{"formula": "amorphous indium gallium zinc oxide with an atomic ratio of In:Ga:Zn = 2:3:1", "case": "O atom (bonded to 1 In, 1 Ga and 1 Zn; 2.74 Å from the defect) at interstitial H (charge -1; as H on metal; nearest metals Zn at 1.6 Å, Zn at 1.8 Å, In at 2.6 Å, Ga at 3.1 Å and Ga at 3.4 Å)", "xc": "LAK on r2SCAN geometries", "remark": "such values missed their lab check; a learned potential made the glass; usually not the lowest form at this charge; includes a lasting rearrangement of the glass", "NQCC C_Q for ¹⁷O [MHz]": 5.08}
{"formula": "amorphous In-Zn oxide (In:Zn = 2:1)", "case": "O atom (bonded to 2 In and 1 Zn at 1.93 to 2.14 Å), defect-free, quenched sample 4", "xc": "HSE06 on r2SCAN geometries", "remark": "such values missed their lab check; a learned potential made the glass", "NQCC C_Q for ¹⁷O [MHz]": 6.03}
{"formula": "non-crystalline In-Ga oxide of metal composition In:Ga = 1:5", "case": "O atom (bonded to 1 In and 3 Ga; 3.17 Å from the defect) at interstitial H (charge +1; as a hydroxyl; nearest metals Ga at 2.5 Å, In at 2.6 Å, Ga at 2.6 Å, In at 2.6 Å and Ga at 2.7 Å)", "xc": "HSE06 on r2SCAN geometries", "remark": "such values missed their lab check; a learned potential made the glass; the sign means little, as η is near 1", "NQCC C_Q for ¹⁷O [MHz]": 4.36}
{"formula": "amorphous indium gallium zinc oxide with an atomic ratio of In:Ga:Zn = 5:1:3", "case": "O atom (bonded to 2 Ga and 2 Zn; 3.05 Å from the defect) at an O vacancy (charge 0; the missing O was bonded to 3 In and 1 Zn; nearest metals Zn at 1.7 Å, In at 2.0 Å, In at 2.2 Å, In at 2.8 Å and Zn at 3.0 Å)", "xc": "r²SCAN", "remark": "such values missed their lab check; a learned potential made the glass; it may ionize in a larger cell", "NQCC C_Q for ¹⁷O [MHz]": 1.84, "quadrupolar asymmetry parameter ηQ": 0.49}
{"formula": "amorphous indium gallium zinc oxide with an atomic ratio of In:Ga:Zn = 2:1:3", "case": "O atom (neighbours Zn at 1.94 Å (which has 4 O), In at 2.04 Å (4 O), In at 2.10 Å (5 O); 3.88 Å from the defect) at interstitial H (charge -1; as H on metal; nearest metals Zn at 1.7 Å, In at 1.8 Å, Zn at 2.7 Å, Zn at 2.8 Å and Zn at 3.0 Å)", "xc": "LAK on r2SCAN geometries", "remark": "such values missed their lab check; a learned potential made the glass; usually not the lowest form at this charge; includes a lasting rearrangement of the glass; the sign means little, as η is near 1", "NQCC C_Q for ¹⁷O [MHz]": -3.85, "quadrupolar asymmetry parameter ηQ": 0.93}
{"formula": "amorphous indium gallium zinc oxide with an atomic ratio of In:Ga:Zn = 1:1:2", "case": "O atom (bonded to 1 In, 1 Ga and 2 Zn; to 1 Ga and 2 Zn without the defect; 3.62 Å from the defect) at interstitial H (charge -1; as a hydroxyl; nearest metals Zn at 2.5 Å, Zn at 2.6 Å, Ga at 2.7 Å, In at 2.9 Å and Zn at 3.0 Å)", "xc": "LAK on r2SCAN geometries", "remark": "such values missed their lab check; a learned potential made the glass; metals trap two of the electrons, and in HSE06 such forms are almost never as stable as charge +1; includes a lasting rearrangement of the glass", "NQCC C_Q for ¹⁷O [MHz]": -2.05}
{"formula": "non-crystalline In-Ga oxide of metal composition In:Ga = 1:2", "case": "O atom (bonded to 3 Ga; 2.68 Å from the defect) at interstitial H (charge -1; as H on metal; nearest metals In at 1.7 Å, In at 2.3 Å, Ga at 3.0 Å, In at 3.1 Å and Ga at 3.1 Å)", "xc": "LAK on r2SCAN geometries", "remark": "such values missed their lab check; a learned potential made the glass; usually not the lowest form at this charge", "NQCC C_Q for ¹⁷O [MHz]": 4.32}
{"formula": "amorphous indium gallium zinc oxide with an atomic ratio of In:Ga:Zn = 5:1:6", "case": "O atom (bonded to 1 In and 2 Zn; to 2 In and 2 Zn without the defect; 3.75 Å from the defect) at interstitial H (charge -1; as a hydroxyl; nearest metals Zn at 2.4 Å, Zn at 2.4 Å, In at 2.6 Å, In at 2.7 Å and Ga at 3.1 Å)", "xc": "HSE06 on r2SCAN geometries", "remark": "such values missed their lab check; a learned potential made the glass; it may ionize in a larger cell; metals trap two of the electrons, and in HSE06 such forms are almost never as stable as charge +1", "NQCC C_Q for ¹⁷O [MHz]": 4.59}
{"formula": "amorphous indium gallium zinc oxide with an atomic ratio of In:Ga:Zn = 1:3:2", "case": "O atom (bonded to 1 In, 1 Ga and 2 Zn; 2.88 Å from the defect) at an O vacancy (charge +2; the missing O was bonded to 2 Ga and 1 Zn; nearest metals Ga at 1.9 Å, Zn at 2.1 Å, Ga at 2.6 Å, Ga at 3.2 Å and Zn at 3.3 Å)", "xc": "LAK on r2SCAN geometries", "remark": "such values missed their lab check; a learned potential made the glass", "NQCC C_Q for ¹⁷O [MHz]": 2.51}
{"formula": "amorphous Ga-Zn oxide (Ga:Zn = 1:1)", "case": "O atom (bonded to 2 Ga and 2 Zn; 3.92 Å from the defect) at an O vacancy holding two H (charge 0; as two H on metals; the missing O was bonded to 2 Ga and 1 Zn; nearest metals Ga at 1.8 Å, Ga at 1.9 Å, Zn at 2.4 Å, Zn at 2.6 Å and Ga at 3.4 Å)", "xc": "r²SCAN", "remark": "such values missed their lab check; a learned potential made the glass; includes a lasting rearrangement of the glass; the sign means little, as η is near 1", "NQCC C_Q for ¹⁷O [MHz]": -2.87, "quadrupolar asymmetry parameter ηQ": 0.98}
{"formula": "amorphous indium gallium zinc oxide with an atomic ratio of In:Ga:Zn = 3:1:1", "case": "O atom (bonded to 3 In and 1 Zn; 3.96 Å from the defect) at an O vacancy holding one H (charge -1; as H on metal; the missing O was bonded to 2 In and 1 Ga; nearest metals In at 2.0 Å, Ga at 2.2 Å, In at 2.3 Å, In at 3.4 Å and Ga at 3.6 Å)", "xc": "LAK on r2SCAN geometries", "remark": "such values missed their lab check; a learned potential made the glass; metals trap two of the electrons, and in HSE06 such forms are almost never as stable as charge +1; the sign means little, as η is near 1", "NQCC C_Q for ¹⁷O [MHz]": -2.26}
{"formula": "InGaZnO4 (amorphous)", "case": "O atom (bonded to 2 In and 2 Zn; 3.99 Å from the defect) at an O vacancy with one H 2.6 Å away (charge -1; as H on metal; the missing O was bonded to 1 In, 1 Ga and 1 Zn; the metals nearest to the vacant site are In at 1.5 Å, Ga at 1.6 Å, Ga at 2.6 Å, Ga at 3.5 Å and Ga at 3.6 Å)", "xc": "HSE06 on r2SCAN geometries", "remark": "such values missed their lab check; a learned potential made the glass; the structure isn't a minimum in HSE06; metals trap two of the electrons, and in HSE06 such forms are almost never as stable as charge +1", "NQCC C_Q for ¹⁷O [MHz]": 2.21}
{"formula": "non-crystalline In-Ga oxide of metal composition In:Ga = 1:1", "case": "O atom (bonded to 2 In and 2 Ga; to 1 In and 2 Ga without the defect; 3.43 Å from the defect) at interstitial H (charge -1; as a hydroxyl; nearest metals Ga at 2.3 Å, Ga at 2.6 Å, In at 2.6 Å, In at 2.9 Å and Ga at 3.1 Å)", "xc": "LAK on r2SCAN geometries", "remark": "such values missed their lab check; a learned potential made the glass; metals trap two of the electrons, and in HSE06 such forms are almost never as stable as charge +1; includes a lasting rearrangement of the glass; the sign means little, as η is near 1", "NQCC C_Q for ¹⁷O [MHz]": -4.01}
{"formula": "amorphous indium gallium zinc oxide with an atomic ratio of In:Ga:Zn = 3:2:1", "case": "O atom (bonded to 2 In and 1 Ga; to 2 In, 1 Ga and 1 Zn without the defect; 2.65 Å from the defect) at an O vacancy holding one H (charge -1; as H on metal; the missing O was bonded to 1 In, 1 Ga and 1 Zn; nearest metals In at 1.7 Å, Ga at 1.8 Å, Ga at 2.7 Å, Ga at 3.1 Å and In at 3.7 Å)", "xc": "HSE06 on r2SCAN geometries", "remark": "such values missed their lab check; a learned potential made the glass; metals trap two of the electrons, and in HSE06 such forms are almost never as stable as charge +1; includes a lasting rearrangement of the glass", "NQCC C_Q for ¹⁷O [MHz]": 5.88}
{"formula": "non-crystalline In-Zn oxide of metal composition In:Zn = 1:2", "case": "O atom (bonded to 1 In and 2 Zn; to 2 In and 2 Zn without the defect; 1.74 Å from the defect) at interstitial H (charge -1; as a hydroxyl; nearest metals Zn at 2.3 Å, Zn at 2.4 Å, In at 2.8 Å, Zn at 3.0 Å and In at 3.0 Å)", "xc": "r²SCAN", "remark": "such values missed their lab check; a learned potential made the glass; it may ionize in a larger cell; metals trap two of the electrons, and in HSE06 such forms are almost never as stable as charge +1", "NQCC C_Q for ¹⁷O [MHz]": -1.54, "quadrupolar asymmetry parameter ηQ": 0.41}
{"formula": "amorphous indium gallium zinc oxide with an atomic ratio of In:Ga:Zn = 1:3:6", "case": "O atom (bonded to 1 In, 1 Ga and 2 Zn; to 1 In, 2 Ga and 1 Zn without the defect; 1.65 Å from the defect) at an O vacancy (charge +2; the missing O was bonded to 1 Ga and 3 Zn; nearest metals Zn at 2.0 Å, Zn at 2.0 Å, Ga at 2.2 Å, Zn at 2.8 Å and Ga at 3.0 Å)", "xc": "r²SCAN", "remark": "such values missed their lab check; a learned potential made the glass; includes a lasting rearrangement of the glass", "NQCC C_Q for ¹⁷O [MHz]": 3.94, "quadrupolar asymmetry parameter ηQ": 0.81}
{"formula": "amorphous In-Ga-Zn oxide (In:Ga:Zn = 1:4:1)", "case": "O atom (bonded to 1 In and 2 Ga; 2.80 Å from the defect) at interstitial H (charge +1; as a hydroxyl; nearest metals Ga at 2.4 Å, Ga at 2.6 Å, In at 2.6 Å, Zn at 2.8 Å and In at 3.3 Å)", "xc": "r²SCAN", "remark": "such values missed their lab check; a learned potential made the glass; includes a lasting rearrangement of the glass", "NQCC C_Q for ¹⁷O [MHz]": 6.06, "quadrupolar asymmetry parameter ηQ": 0.48}
{"formula": "non-crystalline In-Ga oxide of metal composition In:Ga = 2:1", "case": "O atom (bonded to 3 In at 2.11 to 2.15 Å), quenched structure 7, no defects", "xc": "r²SCAN", "remark": "such values missed their lab check; a learned potential made the glass", "NQCC C_Q for ¹⁷O [MHz]": 4.98, "quadrupolar asymmetry parameter ηQ": 0.36}
{"formula": "non-crystalline Ga-Zn oxide of metal composition Ga:Zn = 5:1", "case": "O atom (bonded to 2 Ga and 1 Zn; 2.73 Å from the defect) at interstitial H (charge -1; as H on metal; nearest metals Zn at 1.6 Å, Ga at 1.8 Å, Ga at 2.7 Å, Ga at 2.8 Å and Ga at 2.8 Å)", "xc": "HSE06 on r2SCAN geometries", "remark": "such values missed their lab check; a learned potential made the glass; usually not the lowest form at this charge", "NQCC C_Q for ¹⁷O [MHz]": 5.95}
{"formula": "non-crystalline In-Zn oxide of metal composition In:Zn = 1:3", "case": "O atom (bonded to 2 In and 2 Zn; to 1 In and 2 Zn without the defect; 3.35 Å from the defect) at interstitial H (charge +1; as a hydroxyl; nearest metals Zn at 2.4 Å, Zn at 2.5 Å, In at 2.6 Å, In at 2.9 Å and Zn at 2.9 Å)", "xc": "r²SCAN", "remark": "such values missed their lab check; a learned potential made the glass; includes a lasting rearrangement of the glass", "NQCC C_Q for ¹⁷O [MHz]": 2.96, "quadrupolar asymmetry parameter ηQ": 0.39}
{"formula": "non-crystalline In-Zn oxide of metal composition In:Zn = 1:1", "case": "O atom (bonded to 2 In and 2 Zn; 3.95 Å from the defect) at interstitial H (charge -1; as H on metal; nearest metals Zn at 1.6 Å, In at 2.0 Å, In at 2.7 Å, Zn at 2.7 Å and Zn at 2.8 Å)", "xc": "LAK on r2SCAN geometries", "remark": "such values missed their lab check; a learned potential made the glass; usually not the lowest form at this charge; includes a lasting rearrangement of the glass", "NQCC C_Q for ¹⁷O [MHz]": 2.45}
{"formula": "amorphous indium gallium zinc oxide with an atomic ratio of In:Ga:Zn = 4:2:3", "case": "O atom (bonded to 3 In and 1 Zn; 2.94 Å from the defect) at an O vacancy holding one H (charge -1; as H on metal; the missing O was bonded to 1 In, 1 Ga and 2 Zn; nearest metals Zn at 1.6 Å, Ga at 1.7 Å, Zn at 2.0 Å, In at 2.6 Å and Zn at 3.2 Å)", "xc": "r²SCAN", "remark": "such values missed their lab check; a learned potential made the glass; it may ionize in a larger cell; metals trap two of the electrons, and in HSE06 such forms are almost never as stable as charge +1", "NQCC C_Q for ¹⁷O [MHz]": 2.31, "quadrupolar asymmetry parameter ηQ": 0.85}
{"formula": "Ga2O3 (amorphous)", "case": "O atom (bonded to 3 Ga; 2.75 Å from the defect) at interstitial H (charge +1; as a hydroxyl; nearest metals Ga at 2.3 Å, Ga at 2.4 Å, Ga at 2.7 Å, Ga at 2.7 Å and Ga at 3.0 Å)", "xc": "r²SCAN", "remark": "such values missed their lab check; a learned potential made the glass", "NQCC C_Q for ¹⁷O [MHz]": 4.24, "quadrupolar asymmetry parameter ηQ": 0.06}
{"formula": "non-crystalline Ga-Zn oxide of metal composition Ga:Zn = 1:2", "case": "O atom (bonded to 1 Ga and 3 Zn; 3.38 Å from the defect) at an O vacancy (charge 0; the missing O was bonded to 3 Ga; nearest metals Ga at 1.4 Å, Ga at 1.7 Å, Ga at 2.4 Å, Zn at 3.4 Å and Zn at 3.7 Å)", "xc": "r²SCAN", "remark": "such values missed their lab check; a learned potential made the glass; includes a lasting rearrangement of the glass; the sign means little, as η is near 1", "NQCC C_Q for ¹⁷O [MHz]": 3.33, "quadrupolar asymmetry parameter ηQ": 0.98}
{"formula": "non-crystalline Ga-Zn oxide of metal composition Ga:Zn = 1:5", "case": "O atom (bonded to 1 Ga and 2 Zn at 1.88 to 1.98 Å), quenched structure 6, no defects", "xc": "HSE06 on r2SCAN geometries", "remark": "such values missed their lab check; a learned potential made the glass", "NQCC C_Q for ¹⁷O [MHz]": 3.61}
{"formula": "amorphous In-Zn oxide (In:Zn = 5:1)", "case": "O atom (bonded to 3 In at 2.11 to 2.14 Å), defect-free, quenched sample 6", "xc": "HSE06 on r2SCAN geometries", "remark": "such values missed their lab check; a learned potential made the glass", "NQCC C_Q for ¹⁷O [MHz]": 5.10}
{"formula": "amorphous indium gallium zinc oxide with an atomic ratio of In:Ga:Zn = 10:1:1", "case": "O atom (bonded to 3 In and 1 Zn at 1.95 to 2.56 Å), quenched structure 7, no defects", "xc": "HSE06 on r2SCAN geometries", "remark": "such values missed their lab check; a learned potential made the glass", "NQCC C_Q for ¹⁷O [MHz]": 2.12}
{"formula": "amorphous indium gallium zinc oxide with an atomic ratio of In:Ga:Zn = 2:1:2", "case": "O atom (bonded to 1 In, 1 Ga and 1 Zn; 3.59 Å from the defect) at interstitial H (charge +1; as a hydroxyl; nearest metals In at 2.6 Å, In at 2.7 Å, Ga at 2.7 Å, In at 2.8 Å and In at 3.0 Å)", "xc": "r²SCAN", "remark": "such values missed their lab check; a learned potential made the glass", "NQCC C_Q for ¹⁷O [MHz]": 5.96, "quadrupolar asymmetry parameter ηQ": 0.71}
{"formula": "amorphous indium gallium zinc oxide with an atomic ratio of In:Ga:Zn = 1:1:4", "case": "O atom (bonded to 2 In and 2 Zn; 3.00 Å from the defect) (the lower in coupling of 2 such) at an O vacancy holding one H (charge +1; as H on metal; the missing O was bonded to 2 In and 2 Zn; nearest metals In at 1.9 Å, Zn at 2.0 Å, Zn at 2.2 Å, In at 3.0 Å and Ga at 3.0 Å)", "xc": "LAK on r2SCAN geometries", "remark": "such values missed their lab check; a learned potential made the glass", "NQCC C_Q for ¹⁷O [MHz]": -3.94}
{"formula": "amorphous In-Zn oxide (In:Zn = 1:5)", "case": "O atom (bonded to 4 Zn; 3.22 Å from the defect) at an O vacancy (charge +2; the missing O was bonded to 4 Zn; nearest metals Zn at 2.0 Å, Zn at 2.1 Å, Zn at 2.3 Å, Zn at 2.5 Å and Zn at 3.3 Å)", "xc": "HSE06 on r2SCAN geometries", "remark": "such values missed their lab check; a learned potential made the glass; includes a lasting rearrangement of the glass", "NQCC C_Q for ¹⁷O [MHz]": -2.30}
{"formula": "In2O3 (amorphous)", "case": "O atom (bonded to 4 In at 2.09 to 2.41 Å), quenched structure 5, no defects", "xc": "HSE06 on r2SCAN geometries", "remark": "such values missed their lab check; a learned potential made the glass", "NQCC C_Q for ¹⁷O [MHz]": -3.24}
{"formula": "non-crystalline Ga-Zn oxide of metal composition Ga:Zn = 2:1", "case": "O atom (bonded to 2 Ga and 1 Zn at 1.83 to 1.95 Å) (the 4th highest in coupling of 4 such), quenched structure 6, no defects", "xc": "HSE06 on r2SCAN geometries", "remark": "such values missed their lab check; a learned potential made the glass", "NQCC C_Q for ¹⁷O [MHz]": 4.81}